{"formula": "diffusion of the Sc self-interstitial along the coincidence interface of Al3Sc(111) with Ta-terminated WC-type TaN(0001)", "case": "domain-matched at 1:4 surface unit cells, 0° twist, TaN carrying strains of -1.6% and -1.6%", "xc": "RPBE", "remark": "the same calculation in r2SCAN missed its lab check; an idealized interface; the defect's lowest form includes an antisite, and might come apart; a path might leave an antisite behind; may depend on the cell's width", "migration barrier (along [10-1]) [eV]": 1.17, "migration barrier (along [-12-1]) [eV]": 1.17, "migration barrier in the easiest direction minus the bulk's [eV]": 0.38, "migration barrier in the easiest direction minus the bulk's, plus the segregation energy [eV]": -0.14}
{"formula": "bare Ru(0001)", "case": "reaction [C8H10N]* + Ru(EtCp)2 → EtCp* + [C8H10N]Ru(EtCp)* (Ru(EtCp)2 = bis(ethylcyclopentadienyl)ruthenium) at a full inhibitor layer of N,N-dimethylaniline (bound by PhNMe2 → C8H10N* + ½ H2; 1.9 per nm²), 1.57 nm² cell", "xc": "rev-vdW-DF2//r2SCAN+rVV10", "remark": "not checked against measurements; a structure isn't fully relaxed; from a constrained structure, not a true saddle", "transition-state energy (relative to the separated reactants) [eV]": 6.00, "activation barrier (from the adsorbed state) [eV]": 6.73}
{"formula": "Al(CH3)2 on the mixed aluminum/nickel-terminated NiAl (110) surface", "xc": "RPBE//rev-vdW-DF2", "remark": "the same calculation in rev-vdW-DF2 missed its lab check", "formation energy (against Al(s), CH4(g) and H2(g)) [eV]": 0.82}
{"formula": "gaseous Cu(NH2NH)(acac)", "case": "acac: acetylacetonate", "xc": "ωB97M-V//ωB97X-D3(BJ)", "ground-state spin multiplicity": 2}
{"formula": "1,3-dimethylimidazol-2-ylidene adsorbed on diamond(100)-(2×1), with one H on each dimer atom", "case": "associative (non-dissociative) adsorption at 0.99 nm⁻²", "xc": "r2SCAN+rVV10", "shortest nonbonded distance from adsorbate N to surface H [Å]": 2.65}
{"formula": "substitutional Mo on the Ta site in amorphous Ta50C25N25", "case": "mean across local environments, one per site", "xc": "DFT (r2SCAN)", "remark": "not checked against measurements; a learned potential made the glass", "substitution energy (against bulk Mo and bulk Ta) [eV]": 0.99}
{"formula": "clean NiSi(010) (Pnma setting, b the shortest axis)", "case": "surface Ni atom (bonded to 3 Si, and to O of the adsorbate; level with the adsorbate-free surface's top heavy atom; one of 2 alike) beside reacted O3 (split into O (on Si) and 2 × O (on Ni and Si)), 0.89 nm⁻² coverage", "xc": "RPBE ΔSCF on r2SCAN+rVV10 geometries", "remark": "its lab check passed, but had no case like this; the thin slab distorts; the surface is metastable, as it has a lower form; its calibration, in a metal, may not carry over; other products may be lower", "core-level Ni 2p3/2 binding energy (from the Fermi level, calibrated to one measured line) [eV]": 852.52}
{"formula": "non-crystalline InGaZnO4", "case": "O atom (bonded to 3 In and 1 Zn; 3.43 Å from the defect) at interstitial H (charge -1; as H on metal; nearest metals Zn at 1.7 Å, In at 1.8 Å, Zn at 2.8 Å, In at 2.8 Å and Ga at 2.9 Å)", "xc": "DFT (r2SCAN)", "remark": "not checked against measurements; a learned potential made the glass; usually not the lowest form at this charge; without the cell's charged background, about 0.2 eV higher per unit of positive charge; with the core hole its sign may differ", "initial-state O 1s binding-energy shift (relative to its element's mean in the defect-free film) [eV]": 0.07, "initial-state O 1s binding-energy shift (relative to the same atom without the defect) [eV]": -0.05}
{"formula": "hexagonal La2O3", "sg": "P-3m1", "case": "interstitial Ta", "xc": "hybrid DFT (HSE06)", "remark": "a lower state may be missing; spin-orbit coupling matters here, and is left out; less sure for a partly filled d or f shell; r2SCAN misplaces the host's 4f levels; the host's gap may be too narrow; this method missed its lab check", "transition level above valence band (+3/+2) [eV]": 3.69, "transition level below conduction band (+3/+2) [eV]": 1.59, "transition level above valence band (+2/+1) [eV]": 3.93, "transition level below conduction band (+2/+1) [eV]": 1.34}
{"formula": "an isolated pair of neutral Li and Ag atoms", "case": "lowest electronic state found, relative to the separate atoms", "xc": "scalar-relativistic CCSD(T)", "remark": "not checked against measurements", "interaction energy (1.4 Å apart) [eV]": 3.748, "interaction energy (1.5 Å apart) [eV]": 1.933, "interaction energy (1.6 Å apart) [eV]": 0.672, "interaction energy (1.8 Å apart) [eV]": -0.837, "interaction energy (2 Å apart) [eV]": -1.560}
{"formula": "Mg on W's site in free-standing monolayer 2H-WSe2", "xc": "dielectric-dependent range-separated hybrid r2SCAN", "highest stable charge [e]": 1, "lowest stable charge [e]": -2}
{"formula": "an N vacancy near the interface of Si3N4 on the polar faces of GaN", "case": "6.0 Å into the GaN from interface 2, the N face, (000-1), of GaN against Si3N4, total charge +1, reaction: the N vacancy + H2 → 2 H on its cations", "xc": "HISS", "remark": "one path at one site in one model; the H2 is bound to the site; not checked against measurements", "reverse barrier [eV]": 2.08}